## zinc-blende ZnSe in F-43m, Nb on Zn's site
HSE06 results
remark: less sure for a partly filled d or f shell; the host's gap may be too narrow
transition level above valence band (+2/+1): 0.40 eV
transition level below conduction band (+2/+1): 2.02 eV
transition level above valence band (+1/0): 2.19 eV
transition level below conduction band (+1/0): 0.23 eV

## amorphous HfO2 on an amorphous SiO2 substrate, Si atom (bonded to 4 O at 1.60 to 1.64 Å; 7.4 Å from the defect's centre; 1.5 Å into the amorphous SiO2 from the other interface) at interstitial H (charge +1; 5.7 Å into the amorphous SiO2 from the interface) in a stack
PBEsol ΔSCF on HSE06 geometries results
remark: atoms' shifts narrowly missed their lab check; one small model of the interface; the frozen core made Si's shifts 12% too large in test molecules
core-level Si 2p binding-energy shift (relative to the mean line inside the amorphous SiO2 without the defect): 0.03 eV
initial-state part of the Si 2p shift (relative to the mean line inside the amorphous SiO2 without the defect): 0.20 eV
final-state (screening) part of the Si 2p shift (relative to the mean line inside the amorphous SiO2 without the defect): -0.17 eV